DFT results

An O atom (bonded to 3 Al at 1.77 to 1.92 Å; 3.2 Å from the defect's centre; 3.2 Å into the amorphous Al2O3 from the interface) at an O vacancy with added H (charge +1; 0.9 Å into the amorphous Al2O3 from the interface) in a stack of amorphous Al2O3 on β-Ga2O3(-201) was studied in HSE06 ΔSCF (remark: atoms' shifts narrowly missed their lab check; one small model of the interface; the glass has partly ordered; includes this model's interface dipole), where its O 1s CLS vs. the mean O 1s line in pristine β-Ga₂O₃ equals 0.54 eV.